BaSrAuGe2Si in Fmmm was studied in DFT-r2SCAN, where its mean Bader charge on barium atoms equals 1.24 e, its mean Bader charge on strontium atoms equals 1.44 e, its mean Bader charge on gold atoms equals -1.14 e, its mean Bader charge on germanium atoms equals -0.65 e and its mean Bader charge on silicon atoms equals -0.24 e.
Within DFT-r2SCAN, V5Cr4Ru in P4/mmm is found to have a mean Bader charge on vanadium atoms of 0.58 e, a mean Bader charge on chromium atoms of -0.42 e and a mean Bader charge on ruthenium atoms of -1.24 e.
Within r2SCAN+U+rVV10, CsVI3 in P6_3/mmc is found to have a mean Bader charge on cesium atoms of 0.84 e, a mean Bader charge on vanadium atoms of 1.22 e and a mean Bader charge on iodine atoms of -0.69 e.
Within DFT-r2SCAN, La4CuGa in P2_1/m is found to have a mean Bader charge on lanthanum atoms of 0.80 e, a mean Bader charge on copper atoms of -1.54 e and a mean Bader charge on gallium atoms of -1.68 e.
Within r2SCAN+rVV10, Ba3Sn2P4 in P2_1/c is found to have a mean Bader charge on barium atoms of 1.38 e, a mean Bader charge on tin atoms of 0.67 e and a mean Bader charge on phosphorus atoms of -1.37 e.
Within r2SCAN+U, Fr2NaMoF6 in Fm-3m is found to have a mean Bader charge on francium atoms of 0.94 e, a mean Bader charge on sodium atoms of 0.92 e, a mean Bader charge on molybdenum atoms of 2.14 e and a mean Bader charge on fluorine atoms of -0.82 e.
Within DFT-r2SCAN, SrCuSn in Imm2 is found to have a mean Bader charge on strontium atoms of 1.34 e, a mean Bader charge on copper atoms of -0.51 e and a mean Bader charge on tin atoms of -0.83 e.
Within DFT-r2SCAN, Y2Pd12As7 in P-3 is found to have a mean Bader charge on yttrium atoms of 1.79 e, a mean Bader charge on palladium atoms of -0.19 e and a mean Bader charge on arsenic atoms of -0.19 e.
SrZnO2 in I-42d was studied in DFT-r2SCAN, where its mean Bader charge on strontium atoms equals 1.56 e, its mean Bader charge on zinc atoms equals 1.22 e and its mean Bader charge on oxygen atoms equals -1.39 e.
Within DFT-r2SCAN, Y4CuGa12 in Im-3m is found to have a mean Bader charge on yttrium atoms of 1.54 e, a mean Bader charge on copper atoms of -0.32 e and a mean Bader charge on gallium atoms of -0.49 e.
CsSnSe3 in P-1 was studied in r2SCAN+rVV10, where its mean Bader charge on cesium atoms equals 0.81 e, its mean Bader charge on tin atoms equals 1.32 e and its mean Bader charge on selenium atoms equals -0.71 e.
Within DFT-r2SCAN, CsPb(BF4)3 in Cm is found to have a mean Bader charge on cesium atoms of 0.97 e, a mean Bader charge on lead atoms of 1.70 e, a mean Bader charge on boron atoms of 2.52 e and a mean Bader charge on fluorine atoms of -0.85 e.
Pt5Ge in C2/m was studied in DFT-r2SCAN, where its mean Bader charge on platinum atoms equals -0.16 e and its mean Bader charge on germanium atoms equals 0.81 e.
Within r2SCAN+rVV10, C5H6N4O4 in P2_1/c is found to have a mean Bader charge on carbon atoms of 0.20 e, a mean Bader charge on hydrogen atoms of 0.21 e, a mean Bader charge on oxygen atoms of -0.51 e and a mean Bader charge on nitrogen atoms of -0.06 e.
La2Si2O7 in P2_1/c was studied in DFT-r2SCAN, where its mean Bader charge on lanthanum atoms equals 2.25 e, its mean Bader charge on silicon atoms equals 3.32 e and its mean Bader charge on oxygen atoms equals -1.59 e.
Sr2Cu2PuS5 in C2/m was studied in DFT-r2SCAN, where its mean Bader charge on strontium atoms equals 1.55 e, its mean Bader charge on copper atoms equals 0.48 e, its mean Bader charge on plutonium atoms equals 1.87 e and its mean Bader charge on sulfur atoms equals -1.19 e.
VRu2Ir in P1 was studied in DFT-r2SCAN, where its mean Bader charge on vanadium atoms equals 1.22 e, its mean Bader charge on ruthenium atoms equals -0.26 e and its mean Bader charge on iridium atoms equals -0.70 e.
NiRhCu14 in Amm2 was studied in DFT-r2SCAN, where its mean Bader charge on nickel atoms equals -0.02 e, its mean Bader charge on rhodium atoms equals -0.43 e and its mean Bader charge on copper atoms equals 0.03 e.
Within r2SCAN+U, Bi4Cu3V2O14 in P-1 is found to have a mean Bader charge on bismuth atoms of 2.00 e, a mean Bader charge on copper atoms of 1.20 e, a mean Bader charge on vanadium atoms of 2.26 e and a mean Bader charge on oxygen atoms of -1.15 e.
V6Rh12Zn in R-3 was studied in DFT-r2SCAN, where its mean Bader charge on vanadium atoms equals 1.14 e, its mean Bader charge on rhodium atoms equals -0.61 e and its mean Bader charge on zinc atoms equals 0.45 e.
NiV2Te2O10 in P-1 was studied in r2SCAN+U, where its mean Bader charge on nickel atoms equals 1.44 e, its mean Bader charge on vanadium atoms equals 2.35 e, its mean Bader charge on tellurium atoms equals 2.47 e and its mean Bader charge on oxygen atoms equals -1.11 e.
Within r2SCAN+rVV10, K4La6OsI14 in P4/mnc is found to have a mean Bader charge on potassium atoms of 0.85 e, a mean Bader charge on lanthanum atoms of 1.58 e, a mean Bader charge on osmium atoms of -2.60 e and a mean Bader charge on iodine atoms of -0.73 e.
Within DFT-r2SCAN, WMoRh in I4mm is found to have a mean Bader charge on tungsten atoms of 0.31 e, a mean Bader charge on molybdenum atoms of 0.40 e and a mean Bader charge on rhodium atoms of -0.71 e.
Within r2SCAN+U, γ-MnO2 in C2/m is found to have a mean Bader charge on manganese atoms of 2.04 e and a mean Bader charge on oxygen atoms of -1.02 e.